r²SCAN predicts that Sc4Al4O11 (P1) has a lattice thermal conductivity in its best direction at 300 K by the Boltzmann equation in r2SCAN of 10.10 W/(m K).

r²SCAN predicts that Ag2Ga2TeSe3 (C2) has a lattice thermal conductivity along a at 300 K by the Boltzmann equation in r2SCAN of 0.79 W/(m K), a lattice thermal conductivity along b at 300 K by the Boltzmann equation in r2SCAN of 0.74 W/(m K), a lattice thermal conductivity along c at 300 K by the Boltzmann equation in r2SCAN of 0.88 W/(m K), a free path beyond which half of the heat is carried at 300 K by the Boltzmann equation in r2SCAN of 11.6 nm, a mean lattice thermal conductivity with one isotope of each element at 300 K by the Boltzmann equation in r2SCAN of 0.80 W/(m K) and a share of the heat-carrying phonons' scattering that is by four-phonon collisions at 300 K by the Boltzmann equation in r2SCAN of 25.7 %.